## NiC2N4H2 in Pnnm
r2SCAN meta-GGA results
3d orbital population per Ni atom (occupied states): 8.3
normalized first moment of the occupied Ni 3d projected density of states about the VBM: -2.05 eV
2p orbital population per C atom (occupied states): 2.0
normalized first moment of the occupied C 2p projected density of states about the VBM: -5.47 eV
2p orbital population per N atom (occupied states): 4.0
normalized first moment of the occupied N 2p projected density of states about the VBM: -5.00 eV

## HfTiRhIr intermetallic in #216
r2SCAN meta-GGA results
5d orbital population per Hf atom (occupied states): 3.0
E_F-referenced center of mass of the occupied Hf 5d partial DOS: -3.72 eV
3d orbital population per Ti atom (occupied states): 2.7
E_F-referenced center of mass of the occupied Ti 3d partial DOS: -2.82 eV
4d orbital population per Rh atom (occupied states): 8.4
E_F-referenced center of mass of the occupied Rh 4d partial DOS: -3.36 eV

## VRhB3 in Cmcm
r2SCAN meta-GGA results
3d orbital population per V atom (occupied states): 3.9
E_F-referenced center of mass of the occupied V 3d partial DOS: -3.05 eV
4d orbital population per Rh atom (occupied states): 8.1
E_F-referenced center of mass of the occupied Rh 4d partial DOS: -3.85 eV
2p orbital population per B atom (occupied states): 2.5
E_F-referenced center of mass of the occupied B 2p partial DOS: -6.03 eV

## ordered Ta1.5Nb1.5Rh in #155
r2SCAN meta-GGA results
5d orbital population per Ta atom (occupied states): 3.9
E_F-referenced center of mass of the occupied Ta 5d partial DOS: -2.38 eV
4d orbital population per Nb atom (occupied states): 4.2
E_F-referenced center of mass of the occupied Nb 4d partial DOS: -2.35 eV
4d orbital population per Rh atom (occupied states): 8.1
E_F-referenced center of mass of the occupied Rh 4d partial DOS: -3.33 eV

## V6W3Mo in P21/m
r2SCAN meta-GGA results
3d orbital population per V atom (occupied states): 3.9
E_F-referenced center of mass of the occupied V 3d partial DOS: -1.57 eV
5d orbital population per W atom (occupied states): 5.1
E_F-referenced center of mass of the occupied W 5d partial DOS: -2.21 eV
4d orbital population per Mo atom (occupied states): 5.4
E_F-referenced center of mass of the occupied Mo 4d partial DOS: -2.10 eV

## C6H9NO4 in P212121
r2SCAN+rVV10 results
2p orbital population per N atom (occupied states): 3.6
normalized first moment of the occupied N 2p projected density of states about the VBM: -4.93 eV

## lanthanum platinum zinc germanide (LaPtZnGe2) in #119
r2SCAN meta-GGA results
3d orbital population per Zn atom (occupied states): 9.9
E_F-referenced center of mass of the occupied Zn 3d partial DOS: -7.86 eV
4s orbital population per Ge atom (occupied states): 1.4
E_F-referenced center of mass of the occupied Ge 4s partial DOS: -9.27 eV
4p orbital population per Ge atom (occupied states): 3.1
E_F-referenced center of mass of the occupied Ge 4p partial DOS: -3.56 eV

## Sc3RuGa2 in P4/mmm
r2SCAN meta-GGA results
4p orbital population per Ga atom (occupied states): 2.4
E_F-referenced center of mass of the occupied Ga 4p partial DOS: -2.45 eV